Computed values

[r²SCAN+rVV10] cubic RuAl(110) grown on cubic CdSe(110) (remark: this method failed a lab check: work of separation): work of separation = 1.72 J/m²